Calculated properties

r2SCAN + Boltzmann transport with a constant relaxation time gives Re2SbO6 in C2/c, #15 (relaxed using the r2SCAN functional, b the shortest axis and a the longest) (remark: this method missed its lab check on Hall coefficients for a constant mean free path; so anisotropic that a polycrystal's value can lie far from the mean; numerically unsure, as it hardly conducts in one direction) an ordinary weak-field Hall coefficient at 295 K (negative if electron-like) (averaged over directions) of -5.68 ×10⁻¹⁰ m³/C. transition-state theory on optB88-vdW//r2SCAN+rVV10 predicts that PH3 adsorbed on amorphous Si3N4 with 4.3 NH2 and 4.3 NH per 100 Å² of surface (lateral cell area: 1.16 nm²) (remark: not checked against measurements; one patch of a glass that a learned potential made; the slab has a lower form) has a Arrhenius activation energy of molecular desorption (250 °C) of 0.28 eV, a log10 of the rate constant of molecular desorption in s⁻¹ (150 °C) of 11.5, a log10 of the rate constant of molecular desorption in s⁻¹ (250 °C) of 12.2, a log10 of the rate constant of molecular desorption in s⁻¹ (350 °C) of 12.6 and a log10 of the rate constant of molecular desorption in s⁻¹ (450 °C) of 12.9. r2SCAN gives off-center Cl on Sc's site in ScSi in Cmcm (remark: not checked against measurements) a formation energy relative to that of Cl's most stable site (extreme Sc-rich limit, where a native defect costs no energy) of 6.30 eV, a formation energy relative to that of Cl's most stable site (extreme Si-rich limit, where a native defect costs no energy) of 0.00 eV and a formation energy relative to that of Cl's most stable site (chemical potentials midway between their two extremes) of 2.71 eV. harmonic transition-state theory on optB88-vdW//rev-vdW-DF2 predicts that the elementary step Mo(NH3)Br4* → Mo(NH3)Br3* + Br* on β-Mo2N(001) (Mo/N termination) (remark: the same calculation in rev-vdW-DF2 missed its lab check on barriers; further bonds break past the saddle) has a log10 of the forward rate constant in s⁻¹ (200 °C) of 11.3, a log10 of the forward rate constant in s⁻¹ (300 °C) of 11.5, a log10 of the forward rate constant in s⁻¹ (400 °C) of 11.7 and a log10 of the backward rate constant in s⁻¹ (300 °C, per site at unit coverages) of 9.4. B2GP-PLYP-D3(BJ)//ωB97X-D3(BJ) predicts that the gas-phase ion-pair formation e⁻ + AlMe2(NiPr2) → AlMe2⁻ + NiPr2⁺ (rearranged) + e⁻ (remark: not checked against measurements) has a thermochemical threshold energy at 0 K of 8.24 eV. B3LYP-D4/C-PCM gives the oxidation reaction between aqueous ethaneperoxoic acid and the germanium-silicon bond of Ge(OSiH3)2(SiH3)-SiH3 (cluster representation of SiGe with its native oxide on top) (3 more waters included explicitly, 1 mol dm⁻³ etchant, oxidation proceeds stepwise) (remark: this method missed its lab check; ωB97M-V's barriers for Ge and SiGe are far above those from measured etch rates) a Gibbs energy rise at 25 °C (between the two points that set ωB97M-V's barrier) of 72.5 kJ/mol. r2SCAN gives a Ga atom (bonded to 4 O; to 5 O without the defect; 2.15 Å from the defect) at an O vacancy (charge +2; the missing O was bonded to 2 Ga and 1 Zn; nearest metals Ga at 2.1 Å, Zn at 2.2 Å, Ga at 2.6 Å, Zn at 3.0 Å and In at 3.2 Å) in amorphous InGaZnO4 (remark: not checked against measurements; a learned potential made the glass; without the cell's charged background, about 0.2 eV higher per unit of positive charge; with the core hole its sign may differ) an initial-state Ga 1s binding-energy shift (relative to its element's mean in the defect-free film) of -0.11 eV and an initial-state Ga 1s binding-energy shift (relative to the same atom without the defect) of 0.57 eV. LAK + Boltzmann transport with a constant mean free path gives TlBi2 in P6/mmm, #191 (structure optimized with r2SCAN) (remark: the same calculation in r2SCAN missed its lab check; without dispersion, so weakly bound layers or chains may lie too far apart; the lattice has imaginary phonons at 295 K in one or more functionals; a component's sign depends on the scattering that is assumed) an ordinary weak-field Hall coefficient at 295 K (negative if electron-like) (field along a) of -0.944 ×10⁻¹⁰ m³/C, an ordinary weak-field Hall coefficient at 295 K (negative if electron-like) (field along c) of -4.73 ×10⁻¹⁰ m³/C and an ordinary weak-field Hall coefficient at 295 K (negative if electron-like) (averaged over directions) of -2.21 ×10⁻¹⁰ m³/C. r2SCAN+rVV10 predicts that Ca/Hf co-substituted wurtzite GaN with cation-site fractions of 25% Ca and 25% Hf (no applied stress, one quasirandom Ga24Ca12Hf12N48 supercell, lowest-energy route found for polarity inversion of 48 f.u., path unconstrained) has a volume per cation site (at the transition state) of 27.05 Å³, a c/a ratio (at the transition state) of 1.442 and a calculated band gap (at the transition state) of 1.65 eV. harmonic transition-state theory on optB88-vdW//rev-vdW-DF2 gives the reaction CH2CCC* → CH2C* + C2* on Ni/Si-terminated NiSi(111) precovered with 13.0 Si per nm² (1.16 nm² cell) (remark: the same calculation in rev-vdW-DF2 missed its lab check on clean surfaces' barriers; the surface itself rearranges) a log10 of the forward rate constant in s⁻¹ (200 °C) of -1.2, a log10 of the forward rate constant in s⁻¹ (300 °C) of 1.5, a log10 of the forward rate constant in s⁻¹ (400 °C) of 3.4 and a log10 of the backward rate constant in s⁻¹ (300 °C, per site at unit coverages) of 2.9. r2SCAN+rVV10 on rescaled rev-vdW-DF2 geometries gives the Ti5Si3(0001) slab with one C atom substituted at the Ti site 0.2 Å below its Si/Ti-terminated surface (C does not stay on-site when relaxed) (remark: the same calculation in rev-vdW-DF2 missed its lab check on pure metals; the slab may have a lower magnetic state) a substitution energy (C taken from gaseous CH4 minus 2 H2, Ti returned to solid Ti) of 1.72 eV and a segregation energy (from the like site 5.1 Å deep, negative if this site is favored) of -1.88 eV. r2SCAN+rVV10 predicts that Ta(OEt)5 adsorbed on bare Cu(111) (molecularly adsorbed at 0.67 per nm²) (remark: this method missed its lab check; counts from the monomer, though the vapour can be largely dimers) has an adsorption energy (negative if bound) of -1.83 eV. r2SCAN with HSE06 band edges + a polaron self-interaction correction gives the point defect Na_Al in ordered Ga0.125Al0.875N in Cm, #8 (chemically ordered alloy, 2a site, 4 N neighbors, mean bond length 1.90 Å) (remark: a lower state may be missing) a zero phonon line (electron capture at charge -1) of 2.98 eV, a relaxation energy (electron capture at charge -1) of 0.62 eV, a mean phonon energy (electron capture at charge -1) of 75 meV, a lower bound on the Huang Rhys factor (electron capture at charge -1) of 8.3, a classical barrier to nonradiative capture (electron capture at charge -1) of 2.21 eV and an emission width at 300 K (electron capture at charge -1) of 0.54 eV. r2SCAN gives interstitial N in Al5W in P6322 a relaxation volume (216-site supercell) of 7.8 Å³ and a distance from the defect atom to the nearest Al atom of 1.84 Å. RPBE on rescaled r2SCAN geometries predicts that a free-standing 0.98 nm diameter [100] nanowire of Rh in Fm-3m (21 atoms per repeat) (remark: not checked against measurements) has an excess energy over the bulk crystal (0 K) of 0.817 eV/atom and an excess energy per nominal surface area (0 K) of 2.28 J/m². PBEsol on r2SCAN+rVV10 geometries gives rutile TiO2 with 2 Sc for Ti and 1 O vacancy in 8 formula units (lowest arrangement found, (110) film clamped to the lattice of RuO2, space group Imm2, the ideal rutile cell's axes a ≤ b) (remark: this method missed its lab check; for one orientation of the dopants) an optical permittivity along a of 5.66, an optical permittivity along b of 5.66 and an optical permittivity along c of 6.27.